DFT results

Compound & Symmetry & Method & Result \\
\hline
GaCdBa2 & Fm-3m & LDA & magnetic moment per atom 0.0 Bohr magnetons per atom \\
CoZrC2 & Amm2 & r2SCAN & theoretical density 6.80 g cm⁻³; cohesive energy (E_coh) 6.70 eV per atom; total density of states (TDOS) at EF 0.633 per eV per atom \\